First-principles data

formula & system & theory & remark & XPS chemical shift ΔE$_{b}$ of the Ga 2p level relative to its mean in the defect-free film [eV] \\
\hline
amorphous InGaO_x (In/Ga = 1/1) & Ga atom (neighbours O at 1.81, 1.82, 1.87 and 1.93 Å; nearest metal Ga at 2.91 Å; 3.95 Å from the defect) at an O vacancy (charge +2; the missing O was bonded to 4 In; nearest metals In at 2.1 Å, In at 2.2 Å, In at 2.5 Å, In at 2.7 Å and Ga at 3.7 Å) & LAK ΔSCF on r2SCAN geometries & not checked against measurements; a learned potential made the glass; without the cell's charged background, about 0.2 eV higher per unit of positive charge & -0.11 \\